Calculated properties

| Formula | Case | Functional | Remark | Result |
|---|---|---|---|---|
| O elimination from cyclo[CH(O)CH2CH2CHCHCH2CH2CH]* on Ir(111) to give cod* + O* | cod: 1,5-cyclooctadiene | optB88-vdW//rev-vdW-DF2 | not checked against measurements | reaction energy (each species adsorbed separately) -0.26 eV |
| surface reaction ZnCl(ads) + H(ads) → Zn(ads) + HCl(ads) on W(110) | - | RPBE//rev-vdW-DF2 | this method puts whole depositions too far uphill | reaction energy (each species adsorbed separately) 1.75 eV |
| bond scission of adsorbed SiHOH that gives OH* and SiH* on Si-terminated MoSi2(112) with the tetragonal crystal structure | - | RPBE//rev-vdW-DF2 | not checked against measurements; the surface itself rearranges | reaction energy (each species adsorbed separately) -0.36 eV |
| CH3CH(ads) → CH3C(ads) + H(ads) on the Ru(0001) surface | - | rev-vdW-DF2 | not checked against measurements | reaction energy (each species adsorbed separately) -0.73 eV |
| amorphous SiO2 with 4.1 OH per nm² | reaction O-H* + Ru(C6H6)(chd) → O-Ru(C6H6)(chd·H)* (Ru(C6H6)(chd) = (benzene)(1,3-cyclohexadiene)ruthenium) at a full inhibitor layer of acetic acid (bound by AcOH + OH* → C2H3O2* + H2O; 3.4 per nm²), less one molecule per cell,, 1.45 nm² cell | HSE06-D3(BJ)//r²SCAN+rVV10 | not checked against measurements; a spectator ligand has slipped on or left its metal; one patch of a glass that a learned potential made; the slab has a lower form | reaction energy (from the separated reactants to the adsorbed products) 0.40 eV |
| Al(CH2CHCH2)Cl(a) → AlCl(a) + CH2CHCH2(a), IrAl(110), Al/Ir termination | - | rev-vdW-DF2 | this method puts whole depositions too far uphill | reaction energy (each species adsorbed separately) -0.46 eV |
| bare molybdenum(110) | reaction [C4H7O]* + MoCl5 → Cl* + [C4H7O]MoCl4* at a full inhibitor layer of butanal (bound by butanal → C4H7O* + ½ H2; 5.9 per nm²), 1.54 nm² cell | r²SCAN+rVV10 | not checked against measurements | reaction energy (from the separated reactants to the adsorbed products) -0.17 eV |
| a-HfO2 with an OH site density of 6.7 sites/nm² | reaction O-H* + SiMe3(OMe) → O-SiMe3* + MeOH (SiMe3(OMe) = methoxytrimethylsilane), 1.19 nm² cell | HSE06-D3(BJ)//r²SCAN+rVV10 | not checked against measurements; one patch of a glass that a learned potential made | reaction energy (from the separated reactants to the adsorbed products) -1.20 eV; reaction energy (from the separated reactants to the separated products) -0.53 eV; desorption energy of the gaseous product 0.67 eV |
| a-Ta2O5 with an OH site density of 4.7 sites/nm² | reaction O-H* + Ru(EtCp)2 → O-Ru(EtCp)* + EtCpH (Ru(EtCp)2 = bis(ethylcyclopentadienyl)ruthenium) at a full inhibitor layer of bis(dimethylamino)dimethylsilane (bound by SiMe2(NMe2)2 + H* → SiC4H12N* + C2H7N; 3.1 per nm²), less one molecule per cell,, 1.27 nm² cell | r²SCAN+rVV10 | not checked against measurements; one patch of a glass that a learned potential made; the slab has a lower form | reaction energy (from the separated reactants to the adsorbed products) 0.66 eV; reaction energy (from the separated reactants to the separated products) 2.03 eV |
| bare TiN(100) | reaction MoO2Cl2 → MoO2Cl* + Cl* at a full inhibitor layer of diethyl sulfide (bound by Et2S → C2H5S* + C2H5*; 2.2 per nm²), 1.78 nm² cell | rev-vdW-DF2//r²SCAN+rVV10 | not checked against measurements | reaction energy (from the separated reactants to the adsorbed products) -2.71 eV |
| the reaction Al(CH3)2F* → Al(CH3)F* + CH3* on Al-terminated Al3Ta(110) | - | optB88-vdW//rev-vdW-DF2 | this method puts whole depositions too far uphill | reaction energy (each species adsorbed separately) 0.25 eV |
| a-Al2O3 with an OH site density of 7.2 sites/nm² | reaction Si2H6 → SiH2(SiH3)* + H*, 1.11 nm² cell | optB88-vdW//r²SCAN+rVV10 | not checked against measurements; a product has no bond to the surface, and might desorb; one patch of a glass that a learned potential made; the slab has a lower form | reaction energy (from the separated reactants to the adsorbed products) -0.34 eV |